Calculations on RhSbSe [P213] with r2SCAN+rVV10 yield a bulk modulus of 128 GPa.
With HSE06, we obtain for Mg3CdZn2Te6 [Cm] a calculated band gap of 2.28 eV.
Calculations on CsAgF2 [P4/mmm] with HSE06 with spin-orbit coupling where it matters, at 300 K yield a density-of-states mass of the holes in HSE06 of 3.74 mₑ.
Calculations on BeTaBO5 [P2_1/c] with HSE06 yield an energy of formation of -2.63 eV per atom.
Calculations on In4S3 [C2/m] (temperature: 600, bands: hse06, carriers: holes, doping: 19) with AMSET without the carriers' screening of phonons (r2SCAN's bands fitted to HSE06's, with spin-orbit coupling) yield a mobility of holes at 600 K by AMSET of 7 cm²/(V s), a mobility of holes at 600 K by AMSET along the second-best axis of 7 cm²/(V s), a share of polar phonons in the pure crystal's scattering of holes at 600 K of 94 %, a rate at which polar phonons scatter holes in the pure crystal at 600 K of 289.0 per ps, a mobility with 10¹⁹ holes per cm³ at 600 K by AMSET of 6 cm²/(V s) and a conductivity with 10¹⁹ holes per cm³ at 600 K by AMSET of 10 S/cm.
Calculations on a (114)-oriented Sc6SiN4 surface [I4/mmm] with PBEsol yield a work function of 2.84 eV.
With perturbation theory (r2SCAN), we obtain for PbGeS2 [P21/c] (temperature: 600, bands: hse06, carriers: electrons, doping: 19) an electronic permittivity, as AMSET was given it of 10.6.
Calculations on K2Ag2US4 [C2/m] with r2SCAN with independent particles and HSE06's gap, at 589 nm yield a birefringence at 589 nm, if that lies below the direct gap of 0.254 and a refractive index at 589 nm, if that lies below the direct gap of 2.34.
Calculations on Mg4In [I4/m] with r²SCAN yield a volume of 22.5 Å³ per atom.
With r2SCAN+rVV10, we obtain for NiNb8PTe8 [P2_12_12] a volume of 25.9 Å³ per atom.
With r²SCAN, we obtain for ZnMn4N5 [I4/m] a density of 6.38 g/cm³, an energy above competing phases of 34 meV/atom, a cohesive energy of 4.27 eV/atom and a states at Fermi level of 0.13 per eV per atom.
Calculations on a (211)-oriented CdIn surface [I4_1/a] with r²SCAN yield a work function of 3.90 eV.
With anisotropic Eliashberg theory in r2SCAN, we obtain for LiBaC12 [P6/mmm] (spin-orbit: if heavy) a superconducting temperature by anisotropic Eliashberg theory in r2SCAN, with any correction for spin-orbit coupling of 0.7 K.
With r²SCAN, we obtain for LiAgV2Te3 [P63mc] a shear modulus of 29 GPa and a Young's modulus of 75 GPa.
Calculations on Bi2SeS2 [Pnma] with perturbation theory (r2SCAN) yield an electronic permittivity, as AMSET was given it of 12.5.
Calculations on Ca3Zr2O7 [Cmcm] with the Bethe-Salpeter equation (on r2SCAN's bands, from G0W0's gap) yield a calculated photon energy of the first bright exciton (counted from G0W0's gap) of 5.55 eV.
Calculations on PaMnC2 [P4/nmm] with r²SCAN yield a density of 10.88 g/cm³, a cohesive energy of 6.54 eV/atom and a states at Fermi level of 0.398 per eV per atom.
With PBEsol, we obtain for InO [R-3m] an energy of formation of -1.28 eV per atom.
Calculations on MgSi2B2O8 [Pnma] with HSE06 yield a calculated band gap of 7.62 eV.
With r²SCAN, we obtain for Pb4TiGe3O12 [R3m] an electronic permittivity by r2SCAN of 5.58.
Calculations on Mo2O3 (dimolybdenum trioxide) [R-3c] (temperature: 300, grain: 20) with Boltzmann equation in PET-OMat, on a structure that the potential relaxed and DFT didn't yield a mean lattice thermal conductivity at 300 K by the Boltzmann equation in a learned potential of 34.17 W/(m K), a lattice thermal conductivity in its best direction at 300 K by the Boltzmann equation in a learned potential of 34.25 W/(m K), a lattice thermal conductivity in its worst direction at 300 K by the Boltzmann equation in a learned potential of 34.13 W/(m K), a ratio of the best direction's lattice thermal conductivity to the worst's at 300 K by the Boltzmann equation in a learned potential of 1.00, a mean lattice thermal conductivity with one isotope of each element at 300 K by the Boltzmann equation in a learned potential of 36.12 W/(m K) and a mean width of the phonons, as a share of their frequency, at 300 K by the Boltzmann equation in a learned potential of 0.75 %.
Calculations on Bi4CoRh3Te4 [R3] (temperature: 600, bands: hse06, carriers: holes, doping: 19) with perturbation theory (r2SCAN) yield an electronic permittivity, as AMSET was given it of 33.9.
Calculations on In4Bi3 [I-43d] with r²SCAN yield a calculated band gap of 0.00 eV.
With r2SCAN+rVV10, we obtain for NiPtS2Cl2 [P2/m] an energy of formation of -0.57 eV per atom.